Computed values

clean 2×1-reconstructed Si(001) surface, band of the Si-O stretch of OH bonded to Si (mixed with the motion of the slab's own bonds; bend of OH bonded to Si; one mode per cell) at the reacting site after the step H2O(g) → OH* + H* (at the two atoms of one dimer (bare Si and bare Ge)), slab model with a cell area of 2.4 nm² by rev-vdW-DF2 (remark: the product may have lower forms) -> average interatomic distance in the bonds that stretch 1.673 Å
OH-terminated α-cristobalite SiO2(101) with 4.9 single Si-OH groups per nm², band of the C-C stretch of CH bonded to two C and Ru (the lower in wavenumber of 2 such; one mode per cell) at the reacting site after the step O-H* + RuCp2 → O-Ru(C5H5)* + CpH, slab model with a cell area of 1.6 nm² by rev-vdW-DF2 (remark: the product may have lower forms) -> average interatomic distance in the bonds that stretch 1.441 Å
clean Al(111) surface, band of the antisymmetric Al-N stretch of N bonded to two Al and two C (mixed with the skeletal bend at N bonded to two Al and two C; one mode per cell) at the reacting site before the step SiMe3* → SiMe2* + Me* (earlier: SiMe3(NMe2) dissociates at its bond to NMe2), slab model with a cell area of 1.1 nm² by r2SCAN+rVV10 -> average interatomic distance in the bonds that stretch 2.026 Å, Cartesian IFC between the bonded atoms in the bond direction 4.6 eV/Å², band composition (share of the assigned motion) 39 %
hydroxyl-terminated α-Al2O3(0001) (15.3 μ-OH/nm²), band of the symmetric Si-C stretch of CH3 bonded to Si (one mode per cell) at the reacting site before the step O-SiMe3* + AlMe3 → O-AlMe2* + SiMe4 (earlier: SiMe3(NMe2) binds at O-H and loses NMe2 as HNMe2), slab model with a cell area of 1.4 nm² by rev-vdW-DF2 -> average interatomic distance in the bonds that stretch 1.894 Å
β-Si3N4(0001) with surface densities of 6.0 nm⁻² for NH2 and 6.0 nm⁻² for NH, band of the Mo-N stretch of N bonded to Mo and Si (mixed with the Si-N stretch of N bonded to Mo and Si; twist of NH2 bonded to two Si; one mode per cell) at the reacting site before the step N-MoF5* + NH3 → N-MoF4(NH2)* + HF (earlier: MoF6 binds at N-H and loses F as HF; one surface proton had also moved), slab model with a cell area of 1.5 nm² by DFT (PBEsol) -> average interatomic distance in the bonds that stretch 1.784 Å
amorphous InGaZnO4 with 6.9 OH/nm², band of the O-H stretch of hydrogen-bonded OH bonded to Ga and In (one mode per cell) at the reacting site before the step O-SiH2(NHtBu)* + H2O → O-SiH2(OH)* + tBuNH2 (earlier: SiH2(NHtBu)2 binds at O-H and loses NHtBu as tBuNH2), slab model with a cell area of 1.2 nm² by DFT (PBEsol) (remark: one small patch, and a learned potential made the glass) -> average interatomic distance in the bonds that stretch 1.025 Å
hydroxyl-terminated monoclinic HfO2(-111) with 2.3 terminal and 2.3 bridged OH per nm², band of the O-H stretch of OH bonded to Hf (one mode per cell) at the reacting site before the step O-H* + InMe3 → O-InMe2* + CH4, slab model with a cell area of 1.3 nm² by DFT (PBEsol) -> average interatomic distance in the bonds that stretch 0.972 Å
Ir(111) with fcc-site O at one-quarter-monolayer coverage in a (2×2) arrangement, band of the symmetric Ru-C stretch of CH bonded to two C and Ru (one mode per cell) at the reacting site after the step RuCp2 → C10H9Ru* + H* (RuCp2 dissociates at a C-H bond of a ring), slab model with a cell area of 1.0 nm² by r2SCAN+rVV10 (remark: the product may have lower forms) -> average interatomic distance in the bonds that stretch 2.216 Å, Cartesian IFC between the bonded atoms in the bond direction 5.3 eV/Å², band composition (share of the assigned motion) 72 %